Crystal	Space group	Case	Functional	Remark	Result
GaAl6N3P4	R3m	neutral antisite P on the N sublattice (next to 3 Al and 1 Ga), 42-atom supercell	r²SCAN	-	mean outward displacement of first-shell atoms from the defect site 0.293 Å; maximum host-atom displacement 0.333 Å
ordered Mg0.375Cd0.25Zn0.375O	Pm	neutral Cd monovacancy (site 2 of 2), 32-atom supercell	LDA	-	total spin magnetic moment of the cell 2 μB; highest spin moment of any atom 0.340 μB
CaMg3Zn	P2_1/m	(010) face, film thickness 4.3 Å	BEEF-vdW	doubtful: it includes the strain energy of another functional's geometry	surface energy per unit area 0.73 J m-2
TiTaMo2	P4/mmm	neutral Ta vacancy, 32-atom cell, from the pure elements	PBEsol	-	defect formation energy 3.92 eV
La4CuZn	P4/mmm	neutral antisite La on the Cu sublattice, 24-atom supercell, referenced to the pure elements	r²SCAN+SOC	doubtful: it includes the strain energy of another functional's geometry	defect formation energy 0.60 eV
FeAl5	I4/mcm	neutral Fe vacancy, 24-atom cell	r²SCAN+rVV10	-	density of states within about 0.4 eV of the Fermi energy 0.459 states/eV per atom
Y5HfN6	C2/m	(010) surface, 10.1 Å film	optB88-vdW	doubtful: it includes the strain energy of another functional's geometry	surface energy per unit area 2.27 J m-2
Hf2AlC MAX phase	P6_3/mmc	(11-20) face, film thickness 8.1 Å	PET-OMAD-S (machine-learned potential)	-	surface energy per unit area 2.28 J m-2
AlIn5P2As3Sb	Pm	-	PET-OMAD-S (machine-learned potential)	-	B0 56 GPa
ZnAlNO	Pmc2_1	As-for-O substitution, on 1 of 8 sublattice sites	DD-RSH-CAM	-	calculated energy of the lowest unoccupied state relative to the highest occupied state 1.840 eV; total spin magnetic moment of the cell 1 μB; highest spin moment of any atom 0.346 μB
ZrPd5Ag2	I4/mmm	(100) face, film thickness 10.1 Å	HSE12	doubtful	WF 4.39 eV
Ti3Ga	-	(111) film, ca. 9 Å thick, outermost gallium exchanged for aluminum	PBEsol	-	magnetization M 0.26 μB per atom
PtTe	P42/mmc	-	HSE06	-	density of states within about 0.2 eV of the Fermi energy 0.034 states/eV per atom
SrVSi2O7	P2_1/m	In-for-vanadium substitution, on 1 of 4 sublattice sites	PBEsol	doubtful: it relaxed to a cell whose proportions differ from the given one's by over 8%	calculated max. energy gap near EF 1.263 eV; calculated energy of the lowest unoccupied state relative to the highest occupied state 0.000 eV
Mo2GaB	P6_3/mmc	neutral Mo monovacancy, 32-atom supercell, referenced to the pure elements	r²SCAN	-	defect formation energy 2.47 eV
CaRh2Al2	P4/mbm	(100) surface, 3.7 Å film	HSE06	-	density of states within about 0.2 eV of the Fermi energy 0.331 states/eV per atom
V8Cr	I4/mmm	(100) face, film thickness 17.7 Å	HSE03	-	density of states within about 0.2 eV of the Fermi energy 1.032 states/eV per atom
Ca2Sb2O2Se3	C2/m	-	PBEsol	-	median of the optical transition energies 2.328 eV
BaOsCoO6	P312	neutral Co self-interstitial, 27-atom supercell	HSE06	-	calculated max. energy gap near EF 1.749 eV; calculated energy of the lowest unoccupied state relative to the highest occupied state 1.749 eV; total spin magnetic moment of the cell 0.000 μB; highest spin moment of any atom 0.027 μB
In2GaN3	R3	neutral Ga monovacancy (site 2 of 2), 24-atom supercell	HSE06	-	calculated max. energy gap near EF 0.215 eV; calculated energy of the lowest unoccupied state relative to the highest occupied state 0.215 eV; total spin magnetic moment of the cell 3 μB; highest spin moment of any atom 0.624 μB
SrMg6La5	Immm	(100) face, film thickness 8.3 Å	r²SCAN	-	density of states within about 0.2 eV of the Fermi energy 1.052 states/eV per atom
NiPdIr4Si4	C2/m	-	r²SCAN	-	density 12.50 g/cm^3; mean distance to the closest neighbouring atom 2.389 Å; a-axis lattice constant 12.13 Å; lattice constant b 4.006 Å; unit-cell edge length c 6.913 Å; interaxial angle β in the conventional cell 124.1 deg
TaNb2	I4/mmm	(001) face, film thickness 14.8 Å	r²SCAN	-	mean distance to the closest neighbouring atom 2.813 Å; geometric slab thickness excluding atomic radii 12.90 Å; shortest interatomic distance 2.760 Å
Fe5Co6Si	Immm	neutral Fe monovacancy (site 2 of 3), 24-atom supercell	r²SCAN	-	density of states within about 0.4 eV of the Fermi energy 0.376 states/eV per atom; DOS spin polarization near EF -13.89 %; total spin magnetic moment of the cell 44.16 μB; highest spin moment of any atom 3.060 μB
TiTaNb	P3m1	-	r²SCAN	-	density of states within about 0.4 eV of the Fermi energy 1.355 states/eV per atom
LaAu9Bi2	C2/m	As substituting for Bi, 1 in 6	r²SCAN	-	density of states within about 0.4 eV of the Fermi energy 0.389 states/eV per atom
Hf5Ru4Co	P4/mmm	(101) surface, 6.3 Å film	HISS	-	calculated Eg 0.00 eV
ZrTiSn	I4/mmm	(100) face, film thickness 7.9 Å	r²SCAN	doubtful	magnetization M 0.52 μB per atom
In6AlAs6Sb	R3m	neutral antisite As on the In sublattice (site 3 of 6), 42-atom supercell, referenced to the pure elements	SevenNet-0 (machine-learned potential)	-	defect formation energy 0.66 eV
BaSr3Cu2As2O2	Pm	-	PBEsol	-	longitudinal sound velocity vl (polycrystalline) 4.407 km/s; vt (polycrystal) 2.539 km/s; Debye temperature ΘD from the average sound velocity 302.2 K
Zr2FeSi2	C2/m	-	SevenNet-0 (machine-learned potential)	-	ΔEf -0.86 eV/atom
Pd5AuInBi	Immm	-	PBEsol	-	calculated Eg 0.00 eV